{"compound": "TeSe2", "space_group": "C2, No. 5", "system": "300 K", "method": "r2SCAN+rVV10", "frequency below which heat is carried in 100 nm grains (50%) [cm-1]": 40, "frequency below which heat is carried in 100 nm grains (90%) [cm-1]": 89}
{"compound": "olivine MgFeSiO4", "system": "300 K", "method": "r2SCAN+U", "frequency below which heat is carried in 100 nm grains (50%) [cm-1]": 107, "frequency below which heat is carried in 100 nm grains (90%) [cm-1]": 272}
{"compound": "Sm3WO6(BO3)", "space_group": "P6_3, No. 173", "system": "300 K", "method": "r²SCAN", "frequency below which heat is carried in 100 nm grains (50%) [cm-1]": 55, "frequency below which heat is carried in 100 nm grains (90%) [cm-1]": 176}
{"compound": "Ba2La2NiTe2O12", "space_group": "R-3", "system": "at 300 K", "method": "r2SCAN+U", "frequency below which heat is carried in 100 nm grains (50%) [cm-1]": 55, "frequency below which heat is carried in 100 nm grains (90%) [cm-1]": 170}
{"compound": "TiMnIrGe", "space_group": "F-43m", "system": "at 300 K", "method": "r²SCAN", "frequency below which heat is carried in 100 nm grains (50%) [cm-1]": 97, "frequency below which heat is carried in 100 nm grains (90%) [cm-1]": 237}
{"compound": "Pb2OClF", "space_group": "Cmme, No. 67", "system": "300 K", "method": "r²SCAN", "frequency below which heat is carried in 100 nm grains (50%) [cm-1]": 42, "frequency below which heat is carried in 100 nm grains (90%) [cm-1]": 312}
{"compound": "lithium calcium silicate", "space_group": "I-42m, No. 121", "system": "300 K", "method": "r²SCAN", "frequency below which heat is carried in 100 nm grains (50%) [cm-1]": 134, "frequency below which heat is carried in 100 nm grains (90%) [cm-1]": 381}
{"compound": "Cd2BeO3", "space_group": "Cmc2_1, No. 36", "system": "300 K", "method": "r²SCAN", "frequency below which heat is carried in 100 nm grains (50%) [cm-1]": 61, "frequency below which heat is carried in 100 nm grains (90%) [cm-1]": 327}
{"compound": "AgBS2", "space_group": "I-42d, No. 122", "system": "600 K", "method": "r²SCAN", "frequency below which heat is carried in 100 nm grains (50%) [cm-1]": 77, "frequency below which heat is carried in 100 nm grains (90%) [cm-1]": 358}
{"compound": "Sr4PdO6", "space_group": "R-3c, No. 167", "system": "600 K", "method": "r²SCAN", "frequency below which heat is carried in 100 nm grains (50%) [cm-1]": 75, "frequency below which heat is carried in 100 nm grains (90%) [cm-1]": 228}
{"compound": "Ba2Sb2O7", "space_group": "Imma", "system": "at 600 K", "method": "r²SCAN", "frequency below which heat is carried in 100 nm grains (50%) [cm-1]": 80, "frequency below which heat is carried in 100 nm grains (90%) [cm-1]": 352}
{"compound": "Na2SrP4O12", "space_group": "P4/nbm, No. 125", "system": "600 K", "method": "r²SCAN", "frequency below which heat is carried in 100 nm grains (50%) [cm-1]": 102, "frequency below which heat is carried in 100 nm grains (90%) [cm-1]": 954}
{"compound": "Y3SbO7", "space_group": "P-1, No. 2", "system": "600 K", "method": "r²SCAN", "frequency below which heat is carried in 100 nm grains (50%) [cm-1]": 71, "frequency below which heat is carried in 100 nm grains (90%) [cm-1]": 393}
{"compound": "Cs2LiPO4", "space_group": "Cmc21", "system": "at 300 K", "method": "r²SCAN", "frequency below which heat is carried in 100 nm grains (50%) [cm-1]": 36, "frequency below which heat is carried in 100 nm grains (90%) [cm-1]": 160}
{"compound": "pyrochlore Nd2Tc2O7", "system": "300 K", "method": "r²SCAN", "frequency below which heat is carried in 100 nm grains (50%) [cm-1]": 74, "frequency below which heat is carried in 100 nm grains (90%) [cm-1]": 247}
{"compound": "silver indium sulfide", "space_group": "R-3m, No. 166", "system": "300 K", "method": "r²SCAN", "frequency below which heat is carried in 100 nm grains (50%) [cm-1]": 70, "frequency below which heat is carried in 100 nm grains (90%) [cm-1]": 192}
{"compound": "Nd3MnAlS7", "space_group": "P6_3, No. 173", "system": "300 K", "method": "r²SCAN", "frequency below which heat is carried in 100 nm grains (50%) [cm-1]": 41, "frequency below which heat is carried in 100 nm grains (90%) [cm-1]": 118}
{"compound": "VAs2O7", "space_group": "P2_1, No. 4", "system": "600 K", "method": "r2SCAN+U", "frequency below which heat is carried in 100 nm grains (50%) [cm-1]": 67, "frequency below which heat is carried in 100 nm grains (90%) [cm-1]": 303}
{"compound": "LiCrW2O8", "space_group": "C2/c, No. 15", "system": "300 K", "method": "r2SCAN+U", "frequency below which heat is carried in 100 nm grains (50%) [cm-1]": 74, "frequency below which heat is carried in 100 nm grains (90%) [cm-1]": 296}
{"compound": "BaZnMnTe3", "space_group": "Cmcm, No. 63", "system": "300 K", "method": "r2SCAN+rVV10", "frequency below which heat is carried in 100 nm grains (50%) [cm-1]": 46, "frequency below which heat is carried in 100 nm grains (90%) [cm-1]": 91}
{"compound": "CuRhGeS4", "space_group": "Imma, No. 74", "system": "600 K", "method": "r²SCAN", "frequency below which heat is carried in 100 nm grains (50%) [cm-1]": 70, "frequency below which heat is carried in 100 nm grains (90%) [cm-1]": 156}
{"compound": "sodium orthoantimonate", "space_group": "P2/c, No. 13", "system": "600 K", "method": "r²SCAN", "frequency below which heat is carried in 100 nm grains (50%) [cm-1]": 75, "frequency below which heat is carried in 100 nm grains (90%) [cm-1]": 493}
{"compound": "SrGa4S7", "space_group": "Pmn2_1, No. 31", "system": "300 K", "method": "r²SCAN", "frequency below which heat is carried in 100 nm grains (50%) [cm-1]": 35, "frequency below which heat is carried in 100 nm grains (90%) [cm-1]": 155}
{"compound": "AgAuS4", "space_group": "P2/c", "system": "at 300 K", "method": "r²SCAN", "frequency below which heat is carried in 100 nm grains (50%) [cm-1]": 36, "frequency below which heat is carried in 100 nm grains (90%) [cm-1]": 127}